DFT results

formula	theory	remark	result
1T-SnS$_{2}$ monolayer, free-standing, with one top-side S point vacancy and one Cr atom	RPBE on r²SCAN+rVV10 geometries	not checked against measurements; a trap on the path costs more to leave; from below, a trap on the path costs more to leave	activation energy for passing through the sheet from above, starting from the landing site 0.28 eV; energy barrier for penetration through the sheet from below, measured from the landing site 0.73 eV
one V atom on free-standing monolayer 1H-WS2 with two S vacancies, one in each face and as close as they can be	rev-vdW-DF2 on r²SCAN+rVV10 geometries	not checked against measurements	permeation barrier across the sheet, referenced to the landing site 2.96 eV
Pt/1H-MoSe$_{2}$ free-standing monolayer with a four-Se vacancy cluster made of two adjacent empty columns (one Pt atom)	rev-vdW-DF2 on r²SCAN+rVV10 geometries	not checked against measurements; leaving the opening costs more	permeation barrier across the sheet, referenced to the landing site 0.14 eV
one Ir atom on free-standing monolayer 1T-ZrS2 with one S vacancy in the upper face	rev-vdW-DF2 on r²SCAN+rVV10 geometries	not checked against measurements	activation energy for passing through the sheet from above, starting from the landing site 1.35 eV; energy barrier for penetration through the sheet from below, measured from the landing site 1.93 eV
Ti single atom on free-standing 1L 1H-MoS$_{2}$ with an opposite-face S divacancy at minimum separation, at 2% biaxial tensile strain	r²SCAN+rVV10	not checked against measurements	permeation barrier across the sheet, referenced to the landing site 2.78 eV
lone magnesium atom on a free-standing one-layer 1H-MoSe$_{2}$ membrane with one missing Se atom in the top face	r²SCAN+rVV10	not checked against measurements; assumes that the spin changes freely	activation energy for passing through the sheet from above, starting from the landing site 4.17 eV; energy barrier for penetration through the sheet from below, measured from the landing site 2.97 eV
one Fe atom on free-standing monolayer h-BN with a divacancy	rev-vdW-DF2 on r²SCAN+rVV10 geometries	not checked against measurements; leaving the opening costs more	permeation barrier across the sheet, referenced to the landing site 0.22 eV
one Pt atom on free-standing monolayer h-BN with a single B vacancy, at 2% biaxial tension	HSE06+rVV10 on r²SCAN+rVV10 geometries	not checked against measurements; leaving the opening costs more	permeation barrier across the sheet, referenced to the landing site 1.09 eV
single Au atom on free-standing graphene with a C monovacancy whose 3 edge atoms are substituted by N	HSE06+rVV10 on r²SCAN+rVV10 geometries	not checked against measurements	permeation barrier across the sheet, referenced to the landing site 4.05 eV
one Al atom on defect-free freestanding single-layer 1T-HfSe$_{2}$	r²SCAN+rVV10	not checked against measurements; may not be converged	permeation barrier across the sheet, referenced to the landing site 2.67 eV
Cu adatom on a free-standing 1H-MoS$_{2}$ monolayer with a nearest-neighbour S divacancy in the top layer	HSE06+rVV10 on r²SCAN+rVV10 geometries	not checked against measurements	activation energy for passing through the sheet from above, starting from the landing site 3.95 eV; energy barrier for penetration through the sheet from below, measured from the landing site 3.05 eV
one Cr atom on free-standing monolayer 1H-MoS2 with a 21.8° tilt boundary of pentagons and heptagons, with S-S bonds	RPBE on r²SCAN+rVV10 geometries	not checked against measurements; a trap on the path costs more to leave; assumes that the spin changes freely; leaving the opening costs more	permeation barrier across the sheet, referenced to the landing site 0.21 eV
one F atom on free-standing monolayer 1H-MoS2 with O in place of one S of the upper face	r²SCAN+rVV10	r2SCAN+rVV10 missed the one such barrier measured; the atom probably desorbs more easily than it passes	barrier to pass through the sheet from where it lands (from above) 3.12 eV; barrier to pass through the sheet from where it lands (from below) 3.11 eV
one Cr atom on a free-standing graphene membrane from which one C atom has been removed	RPBE on r²SCAN+rVV10 geometries	not checked against measurements; leaving the opening costs more	permeation barrier across the sheet, referenced to the landing site 3.23 eV
lone palladium adatom on suspended monolayer 1H-MoS$_{2}$ with one oxygen dopant replacing an S atom of the upper face	HSE06+rVV10 on r²SCAN+rVV10 geometries	not checked against measurements; the top is a crossing of two electronic states	activation energy for passing through the sheet from above, starting from the landing site 4.83 eV; energy barrier for penetration through the sheet from below, measured from the landing site 5.04 eV
lone rhodium adatom on suspended monolayer 1H-WS$_{2}$ with a tungsten monovacancy	r²SCAN+rVV10	not checked against measurements; a trap on the path costs more to leave; leaving the opening costs more	permeation barrier across the sheet, referenced to the landing site 0.03 eV
single Ir adatom on freestanding single-layer h-BN with an B-centred tetravacancy (central B and its three neighbours removed)	RPBE on r²SCAN+rVV10 geometries	not checked against measurements; leaving the opening costs more	permeation barrier across the sheet, referenced to the landing site 0.05 eV
one Pt atom on defect-free freestanding single-layer GaSe	r²SCAN+rVV10	not checked against measurements; a trap on the path costs more to leave	permeation barrier across the sheet, referenced to the landing site 0.60 eV
one Ga atom on free-standing pristine monolayer 1H-NbS2	rev-vdW-DF2	not checked against measurements	permeation barrier across the sheet, referenced to the landing site 4.16 eV
lone iron atom on a free-standing one-layer 1H-WS$_{2}$ membrane with one missing S atom in the top face	HSE06+rVV10 on r²SCAN+rVV10 geometries	not checked against measurements	activation energy for passing through the sheet from above, starting from the landing site 4.86 eV; energy barrier for penetration through the sheet from below, measured from the landing site 3.18 eV
Mn adatom on a free-standing 1H-WS$_{2}$ monolayer with a V_S2 column vacancy (top and bottom S of the same column missing)	HSE06+rVV10 on r²SCAN+rVV10 geometries	not checked against measurements; assumes that the spin changes freely	permeation barrier across the sheet, referenced to the landing site 4.85 eV
Zn single atom on pristine 1H-phase MoSe$_{2}$ monolayer, free-standing	RPBE on r²SCAN+rVV10 geometries	not checked against measurements	permeation barrier across the sheet, referenced to the landing site 4.02 eV
single Li adatom on free-standing graphene with a divacancy whose reconstruction gives three five-membered and three seven-membered rings	r²SCAN+rVV10	not checked against measurements	permeation barrier across the sheet, referenced to the landing site 2.83 eV
free-standing defect-free graphene with one Pt adatom, at 2% biaxial tensile strain	RPBE on r²SCAN+rVV10 geometries	not checked against measurements; assumes that the spin changes freely	permeation barrier across the sheet, referenced to the landing site 8.73 eV